Within optB88-vdW//r²SCAN+rVV10, the reaction O-H* + ZrCl4 → O-ZrCl3* + HCl at a full inhibitor layer of aniline (bound by aniline + OH* → C6H6N* + H2O; 4.2 per nm²), less one molecule per cell, on amorphous HfO₂ film surface with an areal OH density of 6.7/nm² (slab cell with a surface area of 1.19 nm²) (remark: not checked against measurements; one patch of a glass that a learned potential made) is found to have a TS energy relative to separated reactants of -0.52 eV, an activation energy from the adsorbed state of 1.14 eV, a ΔETS = ETS(with inhibitor) − ETS(without inhibitor), best site on each surface of 0.95 eV, a reaction energy from the separated reactants to the adsorbed products of -0.72 eV and a ΔE_rxn (separated reactants → separated products) of -0.90 eV.
The reaction MoOCl4 → MoCl4* + O* (in which further bonds part too) on TiN(111) slab with F adatoms filling all the positions that would continue the N sublattice (slab cell with a surface area of 0.93 nm²) was studied in RPBE//r²SCAN+rVV10 (remark: r2SCAN+rVV10 missed its lab check on barriers; a structure isn't fully relaxed; its electronic state is in doubt; other bonds change too; the path was followed in a higher electronic state; the saddle may be that of another motion), where its TS energy relative to separated reactants equals 1.02 eV and its highest barrier measured from an on-path minimum equals 1.83 eV.
The reaction O-H* + Mo(cht)(CO)3 → O-Mo(CO)3(cht·H)* (Mo(cht)(CO)3 = tricarbonyl(cycloheptatriene)molybdenum) on hydroxylated m-ZrO₂(-111) surface (4.5 bridging OH/nm²) (slab cell with a surface area of 1.33 nm²) was studied in ωB97M-V//r²SCAN+rVV10 (remark: r2SCAN+rVV10 missed its lab check on barriers), where its TS energy relative to separated reactants equals 0.00 eV and its highest barrier measured from an on-path minimum equals 0.99 eV.
The reaction N-H* + Ru(EtCp)2 → N-Ru(EtCp)* + EtCpH (Ru(EtCp)2 = bis(ethylcyclopentadienyl)ruthenium) at a full inhibitor layer of phenol (bound by phenol → C6H5O* + H*; 1.7 per nm²), less one molecule per cell, on a-Si₃N₄ with 4.3 NH₂/nm² and 4.3 NH/nm² (slab cell with a surface area of 1.16 nm²) was studied in HSE06-D3(BJ)//r²SCAN+rVV10 (remark: not checked against measurements; an unconfirmed saddle; its edge-sharing tetrahedra may be unusually reactive; one patch of a glass that a learned potential made; the slab has a lower form), where its TS energy relative to separated reactants equals 1.27 eV, its activation energy from the adsorbed state equals 2.63 eV and its ΔETS = ETS(with inhibitor) − ETS(without inhibitor), best site on each surface equals -0.41 eV.